LDA predicts that C2CuN2S2 (No. 2) has a density of states within about 0.2 eV of the Fermi level of 0.225 states/eV per atom.
PBE predicts that TaNi2 (I4/mmm) has a density of states within about 0.2 eV of the Fermi level of 0.451 states/eV per atom, a mean Fermi velocity of 4.061 10⁵ m/s, a Drude plasma energy (mean over directions) of 4.117 eV, a Drude plasma energy (in the basal plane) of 4.257 eV, a Drude plasma energy (along c) of 3.824 eV and a resistivity times mean free path, ρλ (mean over directions) of 13.41 10⁻¹⁶ Ω m².
PBEsol predicts that I2N2NbSc (No. 187) (remark: doubtful: the average over energy may be far from the value at the Fermi level itself, and can even change the other way) has a density of states within about 0.2 eV of the Fermi level of 0.611 states/eV per atom.
PBE gives Cu4In3Sn (Pmm2) a density of states within about 0.2 eV of the Fermi level of 0.330 states/eV per atom.
revPBE gives BaSrRu2O6 (Imm2) a density of states within about 0.2 eV of the Fermi level of 0.403 states/eV per atom, a spin polarisation near the Fermi level of -41.35 % and a largest spin moment on one atom of 1.253 μB.
SCAN predicts that Co3Si2SnTi3 (No. 189) (at the lattice parameters of Ti3Co3GeSi2) has a density of states within about 0.2 eV of the Fermi level of 0.696 states/eV per atom.
PBE predicts that AgAu3In2 (No. 12) has a density of states within about 0.2 eV of the Fermi level of 0.249 states/eV per atom.
r2SCAN+rVV10 predicts that LiMo3S6 (No. 164) has a density of states within about 0.2 eV of the Fermi level of 0.530 states/eV per atom.
PBEsol predicts that a two-dimensional crystal of TaTe4W has a density of states within about 0.2 eV of the Fermi level of 0.671 states/eV per atom.
PW91 predicts that AlMnZr2 (No. 225) has a density of states within about 0.2 eV of the Fermi level of 0.496 states/eV per atom, a mean Fermi velocity of 2.433 10⁵ m/s and a largest spin moment on one atom of 0.000 μB.
optB88-vdW gives NbSe2Te2W (No. 156) (under biaxial strain of +1.5% in the (0001) plane) a density of states within about 0.2 eV of the Fermi level of 0.579 states/eV per atom, an energy relative to the unstrained cell of 5.453 meV/atom and a mean in-plane stress, positive in tension of 2.260 GPa.
GFN1-xTB (tight binding) predicts that CSi3 (No. 156) (ε_[0001] = -0.5%, uniaxial) has a density of states within about 0.2 eV of the Fermi level of 0.041 states/eV per atom, an energy relative to the unstrained cell of 0.257 meV/atom and a uniaxial stress, positive in tension of -1.241 GPa.